DFT results

Q: What does r2SCAN+rVV10 with HSE06 band edges give for a cubic TiN(100) contact to orthorhombic ThS$_{2}$(100) (remark: this method failed a lab check: a barrier's change between two metals on one substrate)?
A: The Schottky barrier height for electrons is -0.197 eV and the Schottky barrier height for holes is 1.84 eV.

Q: What does r2SCAN+rVV10 give for cubic ZnSe(110) on a rhombohedral Bi$_{2}$Te$_{3}$(0001) substrate?
A: The ideal work of separation is 0.241 J/m^2, the shortest distance across the interface is 3.60 Å and the interface dipole potential step ΔV is 0.0986 eV.

Task: estimate the r2SCAN+rVV10 result for tetragonal Sn(100) on a cubic ScAl$_{3}$(111) substrate.
Answer: ideal work of separation 1.67 J/m^2, shortest distance across the interface 2.80 Å and contact potential across the interface -0.132 eV

Task: estimate the r2SCAN result for YSi on an AlP(110) substrate.
Answer: areal energy density of the interface -0.340 J/m^2

Task: estimate the r2SCAN+rVV10 with HSE06 band edges result for a film of cubic BaZrO$_{3}$(100) on tetragonal PdS(001).
Answer: VBO (BaZrO$_{3}$ − PdS) -1.23 eV and CBO (BaZrO$_{3}$ − PdS) 2.57 eV

Task: estimate the r2SCAN+rVV10 with HSE06 band edges result for Pnma Ca2Ge(100) on P42/mnm TiO2(100).
Answer: VBO (Ca$_{2}$Ge − TiO$_{2}$) 3.45 eV and CBO (Ca$_{2}$Ge − TiO$_{2}$) 0.772 eV

Task: estimate the r2SCAN+rVV10 result for rhombohedral CaCO$_{3}$(21$\bar{3}$4) on a tetragonal CuGaS$_{2}$(110) substrate.
Answer: ideal work of separation 0.594 J/m^2, shortest distance across the interface 1.92 Å and interface dipole potential step ΔV -1.33 eV

Task: estimate the r2SCAN+rVV10 result for cubic CaSe(100) on a hexagonal MoSe$_{2}$(0001) substrate.
Answer: ideal work of separation 0.337 J/m^2, shortest distance across the interface 3.61 Å and interface dipole potential step ΔV -0.173 eV